First-principles data

At the hybrid DFT (HSE06) level, the (110) face of tetragonal SrCa2Au3 [P4/mmm, No. 123] (5.1 Å thick layer) shows an electron work function of 2.5 eV.